Calculated properties

* bare W(110), reaction HfCp(NMe2)3 → Hf(C5H5)(NMe2)2* + NMe2* (HfCp(NMe2)3 = (cyclopentadienyl)tris(dimethylamido)hafnium) at a full inhibitor layer of ethanol (bound by EtOH → C2H5O* + ½ H2; 6.7 per nm²), less one molecule per cell,, 1.48 nm² cell, gas at 10 Pa: transition-state theory on rev-vdW-DF2//r2SCAN+rVV10 (remark: not checked against measurements; a higher saddle may lie on the way; a product has no bond to the surface, and might desorb; an unconfirmed saddle; its electronic state is in doubt; the product can fall back, so it assumes a further step that takes 1 s; the reference layer relaxed to a lower form; with estimated vibrations) lg(r_net / s⁻¹) per site, competing pathways excluded, T = 150 °C -40.7, lg(r_net / s⁻¹) per site, competing pathways excluded, T = 250 °C -34.4, lg(r_net / s⁻¹) per site, competing pathways excluded, T = 350 °C -31.4
* free pair of neutral manganese and tellurium atoms, minimum-energy electronic state among those found: scalar-relativistic r2SCAN energy of the HOMO with the atoms 0.3 Å apart -6.00 eV, energy of the HOMO with the atoms 0.35 Å apart -4.11 eV, energy of the HOMO with the atoms 0.4 Å apart -5.32 eV, energy of the HOMO with the atoms 0.45 Å apart -5.97 eV, energy of the HOMO with the atoms 0.5 Å apart -5.50 eV, energy of the HOMO with the atoms 0.6 Å apart -4.75 eV
* gaseous InMe(iPr), name: isopropyl(methyl)indium: ωB97X-D3(BJ) In partial atomic charge (Hirshfeld) 0.34 e, net Hirshfeld charge on the Me ligand -0.20 e, iPr group charge (Hirshfeld) -0.14 e, In Hirshfeld spin population 0.68, methyl Hirshfeld spin population 0.13, Hirshfeld spin population on the isopropyl ligand 0.19
* amorphous AlN, one H2O molecule, at one cell's lowest site, centred 2.11 Å from the nearest atom of the undisturbed glass, closest contact H to N 1.39 Å: PBE0-D3(BJ) on r2SCAN+rVV10 geometries (remark: not checked against measurements; a learned potential made the glass; for the intact gas, which may also react with the glass) ΔE_sol (free gas → dissolved state, negative if exothermic) 0.63 eV
* the gas-phase dissociative ionization e⁻ + MnMe(CO)3 → MnMe(CO)2 + CO⁺ + 2 e⁻: ωB97M-V//ωB97X-D3(BJ) (remark: not checked against measurements; a ground state's spin is unsure) thermochemical threshold Eth(0 K) 14.78 eV
* isolated Rh adatom on Rh(111) with in-surface Zn at a concentration of 1/4 ML: transition-state theory on RPBE with PBEsol's prefactor (remark: not checked against measurements; the added element's arrangement is assumed) hopping rate per path in the easiest direction at 25 °C 760000 s⁻¹, hopping rate per path in the easiest direction at 100 °C 1.5e+07 s⁻¹, hopping rate per path in the easiest direction at 250 °C 4.5e+08 s⁻¹, hopping rate per path in the easiest direction at 400 °C 2.9e+09 s⁻¹
* a-Al2O3 with an OH site density of 7.2 sites/nm², reaction O-H* + AlMe2(OiPr) → O-AlMe2* + iPrOH (AlMe2(OiPr) = isopropoxodimethylaluminium), 1.11 nm² of surface per supercell: ωB97M-V//r2SCAN+rVV10 (remark: r2SCAN+rVV10 missed its lab check on barriers; an unconfirmed saddle; includes a surface proton's move; one patch of a glass that a learned potential made; the slab has a lower form) reaction barrier from the adsorbed state 0.41 eV
* free pair of neutral chlorine and yttrium atoms, zero of energy at infinitely separated atoms, lowest electronic state obtained: scalar-relativistic ωB97M-V (remark: not checked against measurements) energy relative to the separated atoms at R = 1.8 Å 0.063 eV, energy relative to the separated atoms at R = 2 Å -3.586 eV, energy relative to the separated atoms at R = 2.2 Å -5.022 eV
* ZrSi2-type hafnium disilicide, DFT-r2SCAN optimised structure, c0 < a0 < b0: PBEsol + Boltzmann transport with a constant relaxation time (remark: the same calculation in r2SCAN missed its lab check on Hall coefficients for a constant mean free path; so anisotropic that a polycrystal's value can lie far from the mean) normal Hall coefficient at 295 K (low field along a, negative for n-type conduction) -16.5 ×10⁻¹⁰ m³/C, ordinary Hall coefficient R0 at 295 K in a weak field parallel to b (negative for electron-like carriers) -2.58 ×10⁻¹⁰ m³/C, RH (ordinary, B → 0, B ∥ c, T = 295 K, negative if electron-like) -18.5 ×10⁻¹⁰ m³/C, orientation-averaged normal Hall coefficient at 295 K (low field, negative for n-type conduction) -12.5 ×10⁻¹⁰ m³/C
* amorphous oxide of In and Ga in the atomic ratio 1:5, metal with the most spin at an O vacancy holding one H (charge 0; with one electron trapped on metals): r²SCAN (remark: not checked against measurements; a learned potential made the glass; this method's Ga and In couplings were 30 to 70% too small in two measured radicals; the isotropic part lacks core polarization; such forms are almost never the stable ones; most sites may ionize in a larger cell; some sites aren't minima in HSE06) isotropic ¹¹⁵In hyperfine coupling (mean over 5 sites where that is In) 4616 MHz, ¹¹⁵In isotropic hyperfine constant A_iso (lowest of the 5 sites at which that atom is In) 2867 MHz, maximum ¹¹⁵In a_iso across the 5 sites where that metal is indium 6465 MHz, scatter (1σ) of the isotropic ¹¹⁵In hyperfine coupling (over 5 sites where that is In) 1484 MHz
* gallium vacancy in the vicinity of the interface between a pseudomorphic Al0.5Ga0.5N layer and GaN(0001), 6.0 Å deep in Al0.5Ga0.5N, from interface 2 (N-polar (000-1) GaN against Al0.5Ga0.5N), 4-fold N coordinated: TASK (remark: one site in one model; one charge is only metastable; the defect moves or rebonds away from this site; the same calculation in HSE06 missed its lab check) thermodynamic charge transition level ε(+3/0) referenced to the GaN valence band maximum -0.28 eV
* elementary step Al(acac)(CH3CH(CH2)CH3)2* → Al(CH3CH(CH2)CH3)2* + acac* over RhAl(110) with mixed Al/Rh termination, acac: acetylacetonate: harmonic transition-state theory on RPBE//rev-vdW-DF2 (remark: the barrier may be too low, as DFT didn't follow the whole path; DFT didn't follow the whole path; the reactant is unbound in this method, so this means little) log10(kf/s⁻¹) at 200 °C 10.9, log10(kf/s⁻¹) at 300 °C 11.9, log10(kf/s⁻¹) at 400 °C 12.5
* tetragonal (P42/nmc) phase of HfO2 doped with Nd on 6.25% of cation sites, with 1.56% of the O sites vacant for charge compensation, film constrained in plane to the (111) net of the polar phase, biaxially strained by +2%, own lowest-energy orientation, alloy modeled by one Hf30Nd2O63 SQS: GGA-PBEsol (remark: the same calculation in r2SCAN+rVV10 missed its lab check; the tetragonal cell is distorted, and is tetragonal only on average) εr^S (static, mean) 30.8, strain-clamped static relative permittivity normal to the film, c axis at about 55° to the normal 25.0, lowest eigenvalue of the clamped static dielectric tensor 23.4, intermediate principal component of the static permittivity tensor (clamped) 28.4, highest principal static k value at fixed strain 40.5
* Al(Me-amd) adsorbed on Ru(10-15), Me-amd: N,N'-dimethylacetamidinate: r2SCAN+rVV10//rev-vdW-DF2 (remark: the same calculation in rev-vdW-DF2 missed its lab check) formation energy referenced to solid Al and gas-phase CH4, NH3 and H2 0.59 eV
* bare Ag(111) following chlorine adsorption, 13.9 × 10¹⁴ cm⁻² Cl added, reaction Cl(g) → Cl(surface), periodic surface cell, 0.86 nm² in area: r2SCAN+rVV10 (remark: this method missed its lab check; a rebuilt layer, which a real surface needn't reach) avg. reaction energy, zero to current coverage -2.83 eV
* the gas-phase reaction S(NEtMe)2 → S(NHMe)(NEtMe) + C2H4: ωB97M-V//PBE0-D3(BJ) (remark: not checked against measurements) 298 K reaction enthalpy 82.2 kJ/mol, reaction Gibbs energy, ΔrG, at T = 298 K and p = 1 bar 32 kJ/mol, reaction Gibbs energy, ΔrG, at T = 500 K and p = 1 bar -3 kJ/mol, reaction Gibbs energy, ΔrG, at T = 700 K and p = 1 bar -38 kJ/mol
* vanadium disilicide (space group P6_222, #180), H_i, H at its preferred site, with 2 V and 2 Si in its coordination shell: r²SCAN (remark: rough, from a coarse k-mesh) relaxation volume 2.7 Å^3
* C2H2* on Si-terminated PtSi(011) (setting with b < a < c): detailed balance with unit sticking on r2SCAN+rVV10//rev-vdW-DF2 (remark: the same calculation in rev-vdW-DF2 missed its lab check on binding energies) log10 k_des (s⁻¹) at 200 °C -10.0, log10 k_des (s⁻¹) at 300 °C -5.3, log10 k_des (s⁻¹) at 400 °C -2.1
* Mg in place of one Mo atom 5.0 Å below the Si-terminated tetragonal MoSi2(112) surface: BEEF-vdW on rescaled rev-vdW-DF2 geometries (remark: the same calculation in rev-vdW-DF2 missed its lab check on pure metals) formation energy of substitutional Mg on the Mo site (referenced to the elemental solids) 3.02 eV
* dissociative electron ionisation of an isolated Mo(CO)4(PF3) molecule into Mo(CO)3(PF3)⁺, neutral CO and 2 outgoing electrons: ωB97M-V//ωB97X-D3(BJ) (remark: not checked against measurements; far from the other functionals) thermochemical threshold Eth(0 K) 9.36 eV
* fcc Rh(111) with a thin melt-quenched SiOCH overlayer, 55×10¹⁸ atoms/m² layer, arithmetic mean of 2 samples, lateral supercell area 100 Å²: r2SCAN + Boltzmann transport (remark: this method missed its lab check; a learned potential made the layer) diffuse scattering fraction 1 - p (0 for specular scattering) 0.872, slope of film resistivity versus inverse thickness per surface, thick-film limit 4.52 μΩ cm nm
* Si36N22C28H54 model of a-SiCN:H at 39 at% H, one CH4 molecule, at the bottleneck in one periodic cell, closest contact 1.70 Å between H of the gas and H of the glass, opening centred 1.97 Å from the nearest atom of the undisturbed structure: PBE0-D3(BJ) on r2SCAN+rVV10 geometries (remark: not checked against measurements; the glass is a bond-switching model) activation energy of permeability (peak of the lowest-barrier path across the glass, gas-phase reference) 0.59 eV, diffusion barrier (highest point on the lowest-barrier path through the glass, relative to the lowest-energy site) 0.81 eV
* 180° domain wall on the (110) plane in tetragonal BaTiO3, ε11 = ε22 = -1.5%, P ∥ x3: LDA on r2SCAN+rVV10 geometries (remark: not checked against measurements; may not be converged with the cell's length) ΔE‡ for a one-step displacement of the whole domain wall, per wall area 61.4 mJ/m²
* arsenic(III) selenide (space group C2/m, #12), Zn_i, atoms exchanged with reservoirs of the pure elements: rev-vdW-DF2 with HSE06 band edges (remark: a lower state may be missing; not checked against measurements) defect formation energy with EF halfway between the VBM and CBM -0.04 eV, stable charge state q at midgap EF 0.00 e
* the reaction SiBr3Cl* → SiBr2Cl* + Br* on Si-terminated tetragonal WSi2(112): RPBE//rev-vdW-DF2 ETS relative to the gas-phase reactant 0.84 eV
* amorphous InGaZnO4 of low density (4.75 g/cm³), Zn atom (bonded to 4 O; 3.61 Å from the defect) at an O vacancy (charge +2; the missing O was bonded to 3 In and 1 Ga; nearest metals In at 2.4 Å, In at 2.6 Å, Ga at 2.7 Å, In at 3.0 Å and Zn at 3.6 Å): HSE06 on r2SCAN geometries (remark: such values missed their lab check; a learned potential made the glass; the structure isn't a minimum in HSE06; includes a lasting rearrangement of the glass; the sign means little, as η is near 1) QCC C_Q for Zn-67 34.4 MHz
* Ti at the Σ19 symmetric tilt grain boundary of bcc Mo with boundary plane (116) and tilt axis [1-10], areal solute density 1/0.61 nm⁻²: r²SCAN (remark: not checked against measurements) free-surface segregation energy, ΔE_seg^FS, relative to substitutional solute in bulk Mo, with the solute where cleavage leaves it (negative = segregation favored) 0.03 eV
* gaseous SiF3(OEt), name: ethoxytrifluorosilane: PBE0-D3(BJ)//ωB97X-D3(BJ) (remark: not checked against measurements; the ion is at best metastable; a dipole-bound anion wouldn't show in this basis) electron affinity (adiabatic) -0.62 eV
* Cu2O(100) with bridging OH at an areal density of 5.6/nm², standing in for copper's native oxide, reaction O-H* + Mo(C6H6)2 → O-Mo(C6H6)(C6H6·H)*, 1.43 nm² of surface per supercell: HSE06-D3(BJ)//r2SCAN+rVV10 (remark: r2SCAN+rVV10 missed its lab check on barriers; a lower path may exist) reaction barrier from the adsorbed state 1.80 eV
* the aqueous conversion of [Fe(H2PO2)(H2O)5]²⁺ (octahedral, sextet, ligand bound by 1 O) to [Fe(H3PO2)(OH)(H2O)4]²⁺ (octahedral, sextet, ligand bound by 1 O, protonated at O), balanced by liquid water; ligand, in any protonation state: hypophosphite: PBE0-D3(BJ)/SMD//B3LYP-D4 with no outer waters (remark: not checked against measurements) standard Gibbs energy difference (products − reactants) at 25 °C 3.8 kJ/mol
* reaction SiI* → I* + Si* on Si-terminated ZrSi2(021) (axes c < a < b): RPBE//rev-vdW-DF2 activation energy (Ea) relative to the adsorbed reactant state 0.64 eV
* SiF3N(CH3)2 adspecies on the Si termination of CoSi2(111): optB88-vdW//rev-vdW-DF2 (remark: the same calculation in rev-vdW-DF2 missed its lab check) E_ads (negative if bound) -0.62 eV, formation energy referenced to gas-phase CH4, NH3, SiH4, HF and H2 -3.41 eV